First-principles data

VTaC2 (R-3m) by SevenNet-0 (machine-learned potential) -> cell volume per atom 10 Å³/atom
tetragonal CdMgTe₂ (I-42d), under uniaxial strain of +3% in the [001] direction by PET-OMat-S+D3(BJ) (machine-learned potential) -> cell volume per atom 34 Å³/atom